Simulation summary

BaHfP2 (R-3m), (10-14) surface by r²SCAN => surface energy γ 0.51 J m⁻²
Pb₂₆RbSe₂₆F(010) (Cm, No. 8) by r²SCAN => surface energy γ 0.34 J m⁻²
BiAg₅F₈(110) (I4̄m2, No. 119) by r²SCAN (remark: may be polar) => surface energy γ 0.49 J m⁻²
Ba₂₄LiSb₆I₂₉(001) (C2/m, No. 12) by r²SCAN => surface energy γ 0.10 J m⁻²
Bi₂AuPd₃Sb₆(101̄1) (R3̄, No. 148) by r²SCAN => surface energy γ 0.52 J m⁻²
SnHgAg₂SeS₃(010) (Cm, No. 8) by r²SCAN+rVV10 (remark: perhaps lowered by a distortion) => surface energy γ 0.48 J m⁻²
Ag2S (Cmcm), (100) surface by r²SCAN => surface energy γ 0.42 J m⁻²
rhombohedral ZrPbO₃(011̄2) (R3c, No. 161) by r²SCAN (remark: may be polar) => surface energy γ 1.15 J m⁻²